First-principles data

At the r²SCAN+rVV10 level, BaThAs2 [No. 227] shows a formation energy of -1.58 eV/atom. According to r²SCAN, CsGdAlCl7 [No. 148] has a formation energy of -2.25 eV/atom. According to r²SCAN, Nb4Co7Ga2Ge2 [P-421m] has a formation energy of -0.30 eV/atom. According to r²SCAN+U, Co3TiO5 [No. 5] has a formation energy of -1.83 eV/atom. According to r²SCAN, VFeNi2 [No. 123] has a formation energy of -0.15 eV/atom. At the r²SCAN+U level, V2SiO4 [No. 51] shows a formation energy of -2.53 eV/atom. According to r²SCAN, LiYZr2O6 [Pmc21] has a formation energy of -3.55 eV/atom. At the r²SCAN level, LaRhPtGeSi [No. 129] shows a formation energy of -1.11 eV/atom. According to r²SCANh, NiTa3S6 [No. 8] has a formation energy of -1.19 eV/atom. According to r²SCAN, Zr6Ni7Be16 [Fm-3m] has a formation energy of -0.38 eV/atom. At the r²SCAN+U level, MnFeTeO6 [No. 7] shows a formation energy of -1.58 eV/atom. According to GGA-PBE, LaBO3 [No. 19] (spin-unpolarized) has a formation energy of -3.06 eV/atom. At the r²SCAN+U level, NaMnAsO4 [No. 148] shows a formation energy of -1.87 eV/atom. At the GGA-PBE level, ScAuSi [No. 187] shows a formation energy of -0.76 eV/atom. According to GGA-PBE, Rb2AlF5 [No. 123] has a formation energy of -3.22 eV/atom. At the HSEsol level, K2NaScAs2 [Ibam] shows a formation energy of -0.86 eV/atom.